Simulation summary

HISS predicts that F replacing N in tetragonal Nb8N (P42/mnm, #136) (1 out of 4) has a near-Fermi-level density of states (DOS, window half-width ≈ 0.4 eV) of 0.642 states/eV per atom.

DFT-r2SCAN gives Cu replacing Cr in tetragonal Ti2CrIr2CoGa2 (P-4m2, #115) (1 out of 4) a near-Fermi-level density of states (DOS, window half-width ≈ 0.4 eV) of 0.360 states/eV per atom, a near-E_F spin polarization of 17.66 % and a max. atomic spin moment m_s of 3.274 Bohr magnetons.

DFT-r2SCAN gives Cl substituting for S (4-fold site) in V3S4 (P63/m) (1 in 16) a near-Fermi-level density of states (DOS, window half-width ≈ 0.4 eV) of 0.452 states/eV per atom.

DFT-PBEsol predicts that a neutral W vacancy (site 1 of 2) in WMo (P4/nmm) (32-atom cell) has a near-Fermi-level density of states (DOS, window half-width ≈ 0.4 eV) of 0.546 states/eV per atom.

DFT-r2SCAN predicts that NiCo2Te4 (I41/amd) has a near-Fermi-level density of states (DOS, window half-width ≈ 0.4 eV) of 0.419 states/eV per atom.

DFT-PBEsol predicts that a neutral Ga-on-Co antisite defect in orthorhombic ZrCoGa2 (Cmcm, #63) (32-atom supercell) has a near-Fermi-level density of states (DOS, window half-width ≈ 0.4 eV) of 0.410 states/eV per atom.

r²SCAN+SOC predicts that Pb substituting for Mg (site 1 of 5) in Mg12In3Bi (P4/mmm) (1 in 24) has a near-Fermi-level density of states (DOS, window half-width ≈ 0.4 eV) of 0.361 states/eV per atom.

HSEsol gives a neutral Al vacancy (8-fold site) in tetragonal Y2Pt4NiAl3 (P-4m2, #115) (30-atom supercell) a near-Fermi-level density of states (DOS, window half-width ≈ 0.4 eV) of 0.401 states/eV per atom.

DFT-PBEsol gives orthorhombic LiIrSn4 (Fmmm, #69) a near-Fermi-level density of states (DOS, window half-width ≈ 0.4 eV) of 0.239 states/eV per atom.

DFT-PBEsol predicts that Cd substituting for Ga in La2Ni2Ga (C2/c) (1 in 6) has a near-Fermi-level density of states (DOS, window half-width ≈ 0.4 eV) of 0.760 states/eV per atom.

HSE06+D3(BJ) gives Sb substituting for Ta (site 2 of 2) in Ta2W3S8Se2 (P1) (1 in 4) (remark: doubtful: the average over energy may be far from the value at the Fermi level itself, and can even change the other way) a near-Fermi-level density of states (DOS, window half-width ≈ 0.4 eV) of 0.171 states/eV per atom.

HSE03+SOC predicts that Ti4Si2CdSb5 (C2) (close pair) has a near-Fermi-level density of states (DOS, window half-width ≈ 0.4 eV) of 0.463 states/eV per atom.

r²SCAN+SOC predicts that rhombohedral LaY3Zn3Ga (R3m, #160) has a near-Fermi-level density of states (DOS, window half-width ≈ 0.4 eV) of 0.765 states/eV per atom.

r²SCAN+rVV10 predicts that Bi replacing Te in hexagonal Zr2N2Te (P63/mmc, #194) (1 out of 6) has a near-Fermi-level density of states (DOS, window half-width ≈ 0.4 eV) of 0.136 states/eV per atom.

r²SCAN+D3(BJ)-ATM gives Nb replacing Zr (site 1 of 2) in hexagonal Zr4ZnGaC2 (P-6m2, #187) (1 out of 16) a near-Fermi-level density of states (DOS, window half-width ≈ 0.4 eV) of 0.503 states/eV per atom.

HSE12s predicts that a neutral Mo-on-Al antisite defect (next to 7 Mo and 5 Nb) in monoclinic Nb5Mo7Pt2Al2 (Pm, #6) (32-atom supercell) has a near-Fermi-level density of states (DOS, window half-width ≈ 0.4 eV) of 0.714 states/eV per atom.

DFT-PBEsol gives tetragonal CaHf3Pd12 (P4/mmm, #123) a near-Fermi-level density of states (DOS, window half-width ≈ 0.4 eV) of 0.329 states/eV per atom.

HSE03 gives LaGe (P21/m) a near-Fermi-level density of states (DOS, window half-width ≈ 0.4 eV) of 0.657 states/eV per atom.

revTPSS gives BaBi2As (C2/m) a near-Fermi-level density of states (DOS, window half-width ≈ 0.4 eV) of 0.284 states/eV per atom.

DFT-r2SCAN gives SrPdP (Amm2) a near-Fermi-level density of states (DOS, window half-width ≈ 0.4 eV) of 0.471 states/eV per atom, a G_H of 37.21 GPa, a VRH Young's modulus of 96.74 GPa, a ν (Hill average) of 0.300, a polycrystalline longitudinal sound velocity of 4.800 km/s and an aggregate shear-wave velocity V_S of 2.566 km/s.

AM05 gives rhombohedral Ba3MgLa3Se8 (R-3m, #166) a near-Fermi-level density of states (DOS, window half-width ≈ 0.4 eV) of 0.253 states/eV per atom.

DFT-PBEsol predicts that anti-CdI2-type tantalum hemicarbide has a near-Fermi-level density of states (DOS, window half-width ≈ 0.4 eV) of 0.299 states/eV per atom.

WC predicts that rhombohedral Sc6NbO12 (R-3, #148) has a near-Fermi-level density of states (DOS, window half-width ≈ 0.4 eV) of 0.581 states/eV per atom.

r²SCAN+SOC predicts that Pt substituting for Ru (site 1 of 2) in Ru3Rh2CoAl6 (C2/m) (1 in 6) has a near-Fermi-level density of states (DOS, window half-width ≈ 0.4 eV) of 0.234 states/eV per atom.

TM gives In substituting for Zn in La5Zn2Sn (I4/mcm) (1 in 8) a near-Fermi-level density of states (DOS, window half-width ≈ 0.4 eV) of 1.240 states/eV per atom.

DFT-HSE06 gives a neutral Ge vacancy in monoclinic Ca3Au4Ge2 (C2/m, #12) (36-atom supercell) a near-Fermi-level density of states (DOS, window half-width ≈ 0.4 eV) of 0.359 states/eV per atom.

mBEEF predicts that F substituting for O (next to 1 Nb) in NbMoO5 (P4/nmm) (1 in 20) has a near-Fermi-level density of states (DOS, window half-width ≈ 0.4 eV) of 0.359 states/eV per atom.

r²SCAN+D4 predicts that In replacing Mg in tetragonal MgGa2 (I4/mmm, #139) (1 out of 9) has a near-Fermi-level density of states (DOS, window half-width ≈ 0.4 eV) of 0.368 states/eV per atom.

r²SCAN+SOC gives Sc2Pd2Ag (P4/mbm) a near-Fermi-level density of states (DOS, window half-width ≈ 0.4 eV) of 0.672 states/eV per atom.

DFT (LDA) predicts that Mo substituting for Nb in NbMnPd2 (P4/mmm) (1 in 8) (remark: doubtful) has a near-Fermi-level density of states (DOS, window half-width ≈ 0.4 eV) of 0.633 states/eV per atom, a near-E_F spin polarization of -56.10 %, a total magnetic moment per cell of 13.87 Bohr magnetons and a max. atomic spin moment m_s of 2.605 Bohr magnetons.

HSE12 gives rhombohedral BaCa2Zn2Ga2 (R-3m, #166) a near-Fermi-level density of states (DOS, window half-width ≈ 0.4 eV) of 0.297 states/eV per atom.

DFT-r2SCAN gives Sn4SiGe3 (P3m1) a near-Fermi-level density of states (DOS, window half-width ≈ 0.4 eV) of 0.038 states/eV per atom and a mixing energy relative to SnGe and SnSi in the P63/mmc structure of 3.085 meV/atom.